NiSiTe (space group R$\bar{3}$m); r²SCAN; modulus of elasticity in shear: 21 GPa; Young's modulus E: 54 GPa
InCd$_5$Cu$_2$S$_8$ (space group P$\bar{4}$2m); r²SCAN; modulus of elasticity in shear: 17 GPa; Young's modulus E: 47 GPa
ZnSi7P2 (space group I-4m2); r²SCAN; atomic volume: 19.7 A^3/atom
SnIr$_4$Sb$_3$ (space group Pmmn); r²SCAN; atomic volume: 19.5 A^3/atom
Chevrel-phase Mo$_3$MgSe$_4$ (space group P$\bar{1}$); HSE06; calculated direct band gap: 2.05 eV; bandgap calculated with spin–orbit coupling (SOC): 1.90 eV
CuPb$_4$Cs$_3$F$_{12}$ (space group Immm), (112) face; DD-RSH-CAM, as a correction to r²SCAN; DD-RSH-CAM ionization potential: 6.33 eV; EA (DD-RSH-CAM): 0.55 eV
Au$_{15}$Cu$_{21}$Cs$_4$ (space group P$\bar{3}$m1); r²SCAN+rVV10; heat of formation: 0.00 eV atom⁻¹
C14 ZrAl2 (space group P63/mmc), (11-22) surface; r²SCAN; workfunction: 4.05 eV
Hf$_2$CrN$_4$ (space group Fd$\bar{3}$m), point defect v$_\text{N}^{0}$, N-rich; r²SCAN; energy of formation: 0.84 eV
AlCu$_3$LiSbO$_6$ (space group C2), (100) face; r²SCAN; surface energy γ: 1.01 J/m^2
ZnRa$_2$TeO$_6$ (space group R$\bar{3}$m); r²SCAN; net magnetization: 0.00 μB per atom
AlCu$_2$ (space group I4/mmm); r²SCAN; heat of formation: -0.22 eV atom⁻¹; vs measured: AlCu2 (γ): formation enthalpy = -68.9 kJ/mol, or -0.238 eV/atom
Sc5HfN5 (space group C2/m), (101) surface; r²SCAN+rVV10; workfunction: 2.42 eV
Y$_3$SiO$_5$N (space group Cmc2$_1$); r²SCAN; heat of formation: -3.35 eV atom⁻¹
RhCu$_{15}$B$_{16}$Se$_{16}$S$_{16}$ (space group P1); r²SCANh; atomic volume: 15.5 A^3/atom
SrLaMgTaO6 (space group Pc); r²SCAN; atomic volume: 12.7 A^3/atom
Ba2Pd3Ag14 (space group R-3m), (0001) surface; r²SCAN; surface energy γ: 0.93 J/m^2
Mg4MnO5 (space group I4/m); r²SCAN+rVV10; CBM effective mass: 0.37 m_e
B20 CoGe; GGA-PBEsol; modulus of elasticity in shear: 88 GPa; Young's modulus E: 227 GPa
Pb$_4$Hf$_6$B$_3$ (space group R$\bar{3}$m); r²SCAN; heat of formation: -0.49 eV atom⁻¹
Ga$_2$RuLa$_6$ (space group P$\bar{6}$2m), (21$\bar{3}$0) face; r²SCAN; surface energy γ: 0.83 J/m^2
Pt$_3$Nb (space group I4/mmm), (112) face; RPBE; ΔE_H (RPBE): -0.23 eV
Al$_{35}$BeC$_{26}$As (space group Cm); HSE06; calculated energy gap: 1.28 eV
TcHfSi$_2$ (space group Pbam); r²SCAN; bulk modulus B: 195 GPa
Ti$_4$CsAsO$_2$Te$_2$ (space group P4/mmm); r²SCAN; heat of formation: -1.74 eV atom⁻¹
AlRe$_3$TaSc (space group P6$_3$mc), (10$\bar{1}$3) face; r²SCAN; surface energy γ: 2.73 J/m^2
PdRe$_3$Ta$_4$ (space group P4/mmm), (113) face; r²SCAN; workfunction: 4.34 eV
YAl3C3 (space group P63mc); r²SCAN; heat of formation: -0.37 eV atom⁻¹
RhRu$_3$Hf$_4$ (space group Im$\bar{3}$m); r²SCAN; heat of formation: -0.86 eV atom⁻¹
BaYPd4Ge2Si2 (space group P4/mmm); r²SCAN; heat of formation: -0.81 eV atom⁻¹
Sc2NiGe6 (space group Cmmm), (151) surface, no spin; r²SCAN; surface energy γ: 1.12 J/m^2
Y$_2$CF$_2$ (space group P$\bar{3}$m1); r²SCAN; density: 5.15 g/cm3; cohesive energy of the solid: 6.23 eV atom⁻¹